Simulation summary

orthorhombic KHC4O4F2 (#57) was studied in r²SCAN+rVV10 shifted to the HSE06 gap, where its zero-frequency electronic refractive index equals 1.64, its high-frequency dielectric constant ε_∞ equals 2.70, its n at 589 nm equals 1.68, its birefringence Δn at long wavelengths equals 0.374, its birefringence at a wavelength of 589 nm equals 0.429 and its ν_d equals 26.